First-principles data

| Formula | Space group | System | Method | Result |
|---|---|---|---|---|
| AgAuHf | No. 129 | - | DFT (r2SCAN) | near-Fermi-level density of states (DOS, window half-width ≈ 0.2 eV) 0.448 states/eV per atom |
| BiSnAg | No. 166 | - | N12 | near-Fermi-level density of states (DOS, window half-width ≈ 0.2 eV) 0.303 states/eV per atom |
| AlCuW(0001) surface | No. 151 | film 4.2 angstroms in thickness | DFT-LDA | near-Fermi-level density of states (DOS, window half-width ≈ 0.2 eV) 0.994 states/eV per atom |
| manganese dioxide (MnO$_{2}$) | - | (001) film, ~10 Å thick, outermost O replaced by Se | hybrid DFT (HSE06) | near-Fermi-level density of states (DOS, window half-width ≈ 0.2 eV) 0.094 states/eV per atom; spin polarization near E$_{F}$ 81.79 %; maximum site-projected spin moment 3.309 μB |